Crystal	Symmetry	Theory	⟨dNN⟩ (Pb site, 2-fold coordination) [Å]
SnPbO2	Cm	rVV10	2.315